Simulation summary

formula, symmetry, case, method, remark, result
Bi1 In1 Mg14, P-6m2, "neutral magnesium monovacancy (VMg) (next to 2 In and 10 Mg), 48-atom cell", HSEsol, doubtful, electronic DOS in a window of about ±0.4 eV centered on the Fermi energy 0.340 states/eV per atom
Y4Bi3, I-43d, "neutral Y interstitial, 28-atom cell", r2SCAN+SOC, -, electronic DOS in a window of about ±0.4 eV centered on the Fermi energy 0.884 states/eV per atom
Hf1 Pt7, C2/m, "neutral hafnium-on-platinum antisite defect (HfPt) (next to 12 Pt), 32-atom cell", r2SCAN, -, electronic DOS in a window of about ±0.4 eV centered on the Fermi energy 0.692 states/eV per atom
Cu1 O1, P42/mmc, "germanium dopant on a copper site (GeCu), 1 in 16", HISS, "doubtful: the cells may differ in a second way, such as a distortion that only some of them made, so their differences needn't come from the stated change", electronic DOS in a window of about ±0.4 eV centered on the Fermi energy 0.337 states/eV per atom
MgIrAgIn, F-43m, -, PBEsol, -, electronic DOS in a window of about ±0.4 eV centered on the Fermi energy 0.386 states/eV per atom
Ni3 Pd1 Pt1, C2/m, "gold dopant on a palladium site (AuPd), 1 in 6", LDA, -, electronic DOS in a window of about ±0.4 eV centered on the Fermi energy 1.561 states/eV per atom; spin polarisation near the Fermi level -51.94 %; total spin moment m_s of the cell 15.32 μB; largest local spin magnetic moment μ_spin 0.746 μB
ZrSeTe, Cm, "Sb substituting for Te (site 1 of 4), 1 in 12", HSE06+D3(BJ), -, electronic DOS in a window of about ±0.4 eV centered on the Fermi energy 0.162 states/eV per atom
Ge2 Ru1 W1, Fm-3m, "neutral ruthenium monovacancy (VRu), 32-atom cell", PBEsol, -, electronic DOS in a window of about ±0.4 eV centered on the Fermi energy 0.975 states/eV per atom